First-principles data

[harmonic transition-state theory on optB88-vdW//rev-vdW-DF2] reaction Ru(C2H5)Cp(CO)2* → Ru(cyclo[CCHCHCHCH])(C2H5)(CO)2* + H* on Ru(10-15) precovered with 8.9 CO per nm², periodic surface cell of 1.69 square nanometres (remark: the same calculation in rev-vdW-DF2 missed its lab check on clean surfaces' barriers; the barrier may be far too high, as the path may not begin at the reactant's lowest pose; may be too fast, as any rise to the separated fragments isn't counted): log10 of the rate constant of the forward reaction in s⁻¹ at 200 °C = 2.1, log10 of the rate constant of the forward reaction in s⁻¹ at 300 °C = 4.0, log10 of the rate constant of the forward reaction in s⁻¹ at 400 °C = 5.3
[harmonic transition-state theory on optB88-vdW//rev-vdW-DF2] the reaction CH3CH2OH* → CH2CH2OH* + H* on Rh(111) precovered with 1.3 hfac per nm², 1.57 nm² cell, hfac: hexafluoroacetylacetonate (remark: the same calculation in rev-vdW-DF2 missed its lab check on clean surfaces' barriers): log10 of the rate constant of the forward reaction in s⁻¹ at 200 °C = 5.3, log10 of the rate constant of the forward reaction in s⁻¹ at 300 °C = 6.5, log10 of the rate constant of the forward reaction in s⁻¹ at 400 °C = 7.3, log10 of the reverse reaction rate per site in s⁻¹ at unit coverages and 300 °C = 7.5
[harmonic transition-state theory on r2SCAN+rVV10//rev-vdW-DF2] the reaction O2* → 2 O* on Ir(111) precovered with 1.9 (Cp) per nm², 1.61 nm² cell (remark: the same calculation in rev-vdW-DF2 missed its lab check on clean surfaces' barriers; an adsorbed state may be short-lived; the layer has a lower arrangement that the search missed): log10 of the rate constant of the forward reaction in s⁻¹ at 200 °C = 11.6, log10 of the rate constant of the forward reaction in s⁻¹ at 300 °C = 11.9, log10 of the rate constant of the forward reaction in s⁻¹ at 400 °C = 12.1
[harmonic transition-state theory on r2SCAN+rVV10//rev-vdW-DF2] reaction MoO2(acac)2* → MoO(acac)2* + O* on Mo(110) precovered with 9.1 O per nm², 1.75 nm² cell, acac: acetylacetonate (remark: the same calculation in rev-vdW-DF2 missed its lab check on clean surfaces' barriers; the saddle is mainly another motion than the bond's breaking; may be too fast, as any rise to the separated fragments isn't counted): log10 of the rate constant of the forward reaction in s⁻¹ at 200 °C = 8.3, log10 of the rate constant of the forward reaction in s⁻¹ at 300 °C = 9.1, log10 of the rate constant of the forward reaction in s⁻¹ at 400 °C = 9.7, log₁₀ of the reaction probability per gas-surface collision at 300 °C, without blocking by the layer = 0.0
[harmonic transition-state theory on optB88-vdW//rev-vdW-DF2] loss of one H atom from adsorbed NH₂ to the surface, forming NH* and H*, on Al-terminated NiAl(100) (remark: the same calculation in rev-vdW-DF2 missed its lab check on barriers): log10 of the rate constant of the forward reaction in s⁻¹ at 200 °C = 1.7, log10 of the rate constant of the forward reaction in s⁻¹ at 300 °C = 3.8, log10 of the rate constant of the forward reaction in s⁻¹ at 400 °C = 5.2, log10 of the reverse reaction rate per site in s⁻¹ at unit coverages and 300 °C = 4.0